Calculated properties

charge-compensated Y/Ti co-doped polar orthorhombic HfO2 (Pca2_1) with Y on 12.5% and Ti on 6.25% of cation sites and vacancies on 3.12% of O sites, stress-free, one quasi-random Hf26Y4Ti2O62 cell by r²SCAN+rVV10 (remark: the polar phase is strongly distorted) -> average Bader charge per Y atom 2.25 e, average Bader charge per Hf atom 2.72 e, average Bader charge per Ti atom 2.33 e, average Bader charge per O atom -1.36 e
antipolar orthorhombic Hf0.5Zr0.5O2 (space group Pbca) in which yttrium and scandium substitute for 3.12% and 3.12% of the cations, respectively, and 1.56% of the oxygen sites are left empty to compensate, stress-free, one quasi-random Hf15Zr15YScO63 cell by r²SCAN+rVV10 -> average Bader charge per Y atom 2.25 e, average Bader charge per Hf atom 2.73 e, average Bader charge per Zr atom 2.69 e, average Bader charge per Sc atom 2.09 e, average Bader charge per O atom -1.36 e
orthorhombic antipolar ZrO2 (space group No. 61, Pbca) containing yttrium on 6.25% of its cation sites and charge-balancing oxygen vacancies on 1.56% of its O sites, clamped to the polar phase's (111) plane at +2% biaxial strain, in its own lowest orientation, one quasi-random Zr30Y2O63 cell by r²SCAN+rVV10 -> average Bader charge per Y atom 2.25 e, average Bader charge per Zr atom 2.69 e, average Bader charge per O atom -1.35 e
monoclinic (P21/c) ZrO2 with Y on 12.5% of the cation sites, Si on 6.25% of the cation sites and compensating vacancies on 3.12% of the O sites, stress-free, one quasi-random Zr26Y4Si2O62 cell by r²SCAN+rVV10 (remark: the monoclinic phase is strongly distorted) -> average Bader charge per Y atom 2.25 e, average Bader charge per Zr atom 2.67 e, average Bader charge per Si atom 3.30 e, average Bader charge per O atom -1.37 e
t-Hf0.5Zr0.5O2 (space group P42/nmc) co-doped with 6.25% Y and 3.12% Ti on cation sites plus 1.56% compensating V_O per O site, stress-free, one quasi-random Zr15Hf14Y2TiO63 cell by r²SCAN+rVV10 -> average Bader charge per Y atom 2.27 e, average Bader charge per Hf atom 2.74 e, average Bader charge per Zr atom 2.69 e, average Bader charge per Ti atom 2.32 e, average Bader charge per O atom -1.36 e
tetragonal (P42/nmc) ZrO2 with Y on 12.5% of the cation sites and F on 6.25% of the anion sites, stress-free, one quasi-random Zr28Y4O60F4 cell by r²SCAN+rVV10 -> average Bader charge per Y atom 2.28 e, average Bader charge per Zr atom 2.70 e, average Bader charge per O atom -1.35 e, average Bader charge per F atom -0.82 e
antipolar orthorhombic (Pbca) ZrO2 co-doped with 6.25 cat.% Y and 6.25 cat.% Ta, stress-free, one quasi-random Zr28Y2Ta2O64 cell by r²SCAN+rVV10 -> average Bader charge per Y atom 2.25 e, average Bader charge per Zr atom 2.69 e, average Bader charge per Ta atom 3.04 e, average Bader charge per O atom -1.34 e
t-HfO2 (space group P42/nmc) co-doped with 3.12% Y and 3.12% Sc on cation sites plus 1.56% compensating V_O per O site, stress-free, one quasi-random Hf30YScO63 cell by r²SCAN+rVV10 (remark: the tetragonal cell is distorted, and is tetragonal only on average) -> average Bader charge per Y atom 2.26 e, average Bader charge per Hf atom 2.73 e, average Bader charge per Sc atom 2.11 e, average Bader charge per O atom -1.37 e
t-phase HfO2 (space group P42/nmc) with 3.12 cation% Y and 3.12 cation% Ta, stress-free, one quasi-random Hf30YTaO64 cell by r²SCAN+rVV10 -> average Bader charge per Y atom 2.26 e, average Bader charge per Hf atom 2.74 e, average Bader charge per Ta atom 3.01 e, average Bader charge per O atom -1.37 e
antipolar orthorhombic (Pbca) ZrO2 with Y on 12.5% of the cation sites and compensating vacancies on 3.12% of the O sites, with the dopants clustered on neighbouring sites, stress-free, Zr28Y4O62 cell by r²SCAN+rVV10 -> average Bader charge per Y atom 2.24 e, average Bader charge per Zr atom 2.68 e, average Bader charge per O atom -1.36 e
tetragonal (P42/nmc) ZrO2 with Y on 3.12% of the cation sites and Nb on 3.12% of the cation sites, stress-free, one quasi-random Zr30YNbO64 cell by r²SCAN+rVV10 -> average Bader charge per Y atom 2.26 e, average Bader charge per Zr atom 2.70 e, average Bader charge per Nb atom 2.84 e, average Bader charge per O atom -1.34 e
P21/c monoclinic phase of Hf0.5Zr0.5O2 with Y dopants on 6.25% of cation sites and Ta co-dopants on 6.25%, stress-free, one quasi-random Hf14Zr14Y2Ta2O64 cell by r²SCAN+rVV10 -> average Bader charge per Y atom 2.24 e, average Bader charge per Hf atom 2.72 e, average Bader charge per Zr atom 2.68 e, average Bader charge per Ta atom 3.04 e, average Bader charge per O atom -1.35 e
vacancy-compensated P42/nmc HfO2 with 12.5 cation% Y and 3.12% of the O sites empty (dopants filling adjacent cation layers in sequence, layer normal along c of the polar phase), stress-free, Hf28Y4O62 cell by r²SCAN+rVV10 (remark: the tetragonal cell is distorted, and is tetragonal only on average) -> average Bader charge per Y atom 2.26 e, average Bader charge per Hf atom 2.73 e, average Bader charge per O atom -1.38 e
yttrium-doped tetragonal Hf0.5Zr0.5O2 (space group P42/nmc) with Y on 6.25% of its cation sites and compensating vacancies on 1.56% of its O sites, clamped to the polar phase's (001) plane at -1% biaxial strain, in its own lowest orientation, one quasi-random Hf15Zr15Y2O63 cell by r²SCAN+rVV10 -> average Bader charge per Y atom 2.26 e, average Bader charge per Hf atom 2.73 e, average Bader charge per Zr atom 2.69 e, average Bader charge per O atom -1.36 e